1. C₄H₃CuI₂N₂ (P2₁2₁2₁): r2SCAN+rVV10 shifted to the HSE06 gap refractive index along the a axis at 589 nm 1.96, n (E ∥ b, λ = 589 nm) 2.38, c-axis refractive index at 589 nm 2.10